La2Ir5B4 (Fmmm) was studied in r²SCAN, where its minimum iridium–boron bond distance d<sub>min</sub> equals 2.14 angstrom and its minimum lanthanum–boron bond distance d<sub>min</sub> equals 3.07 angstrom.

Within r²SCAN, CaAgScSe3 (Cmcm) is found to have a n(Ag 4d) per atom summed over filled states of 9.7, a VBM-referenced center of mass of the occupied Ag 4d partial DOS of -4.39 eV, a n(Sc 3d) per atom summed over filled states of 1.6, a n(Se 4p) per atom summed over filled states of 5.0 and a VBM-referenced center of mass of the occupied Se 4p partial DOS of -2.67 eV.

ZnPb<sub>2</sub>Si<sub>2</sub>O<sub>7</sub> (P-42<sub>1</sub>m) was studied in r²SCAN shifted to the HSE06 gap, where its refractive index n (λ → ∞) equals 1.92, its ion-clamped dielectric constant equals 3.67, its refractive index n (λ = 589 nm) equals 1.96, its double refraction at long wavelengths equals 0.029, its birefringence at a wavelength of 589 nm equals 0.031 and its Abbe number (ν<sub>d</sub>) equals 32.

RuNiNb (Amm2) was studied in r²SCAN, where its volume per atom equals 13.9 A^3/atom.

CuSrGe (Imm2) was studied in r²SCAN, where its average interband ε₂ between 800 and 2500 nm equals 13.

In<sub>5</sub>AgBa (P4/mmm) was studied in r²SCAN, where its ω<sub>p</sub> equals 5.42 eV, its Fermi-surface rms average of v<sub>F</sub> equals 8.15 ×10⁵ m/s, its electrical resistivity times electron MFP equals 14.8 ×10⁻¹⁶ Ω m², its ω<sub>p</sub>,min equals 4.60 eV, its max. plasma freq. equals 5.78 eV and its product of resistivity and electron mean free path along the most favourable axis equals 13.4 ×10⁻¹⁶ Ω m².

PdNi<sub>2</sub>Co (P4/mmm) was studied in r²SCAN + spin-orbit coupling, where its magnetic anisotropy constant K equals -1.12 MJ/m³, its MAE equals -0.11 meV per magnetic atom and its magnetization due to electron spin equals 0.91 T.

Within r²SCAN+rVV10, NH<sub>4</sub>NiWSe<sub>4</sub> (P1) is found to have a n(N 2p) per atom summed over filled states of 4.2, a VBM-referenced center of mass of the occupied N 2p partial DOS of -10.10 eV, a n(H 1s) per atom summed over filled states of 0.5, a VBM-referenced center of mass of the occupied H 1s partial DOS of -10.10 eV, a n(Ni 3d) per atom summed over filled states of 8.7 and a VBM-referenced center of mass of the occupied Ni 3d partial DOS of -2.00 eV.